Calculated properties

MnRuP [P-62m] | PBEsol (remark: not the ground state) | polycrystalline shear wave velocity: 3.308 km/s | elastic-constant Debye temperature TD: 470.4 K
Pd2Au5AgHg [P-1], ordered, space group P-1, 100% unlike pairs | PET-MAD-S 1.6 (machine-learned potential) | polycrystalline shear wave velocity: 1.259 km/s | elastic-constant Debye temperature TD: 163.6 K
ordered Rb2Zr0.5Ti0.5As2 [I222] | PBEsol | polycrystalline shear wave velocity: 1.443 km/s | elastic-constant Debye temperature TD: 148.1 K
In2Al3AsP4 [R3m] | PBEsol | polycrystalline shear wave velocity: 3.191 km/s | elastic-constant Debye temperature TD: 373.5 K
MgBeSnPbAs4 [C2], C2 order | MACE-MPA-0 (machine-learned potential) | polycrystalline shear wave velocity: 1.941 km/s | elastic-constant Debye temperature TD: 219.2 K
ordered YSi0.5Ge0.5 [Amm2] | PBEsol | polycrystalline shear wave velocity: 3.459 km/s | elastic-constant Debye temperature TD: 409.5 K
ordered Cd0.25Hg0.25Zn0.5S [Ama2] | Stillinger-Weber (force field) | polycrystalline shear wave velocity: 2.392 km/s | elastic-constant Debye temperature TD: 283.6 K
B5PAs2Sb2 [I-4m2] | r²SCAN | polycrystalline shear wave velocity: 4.699 km/s | elastic-constant Debye temperature TD: 623.7 K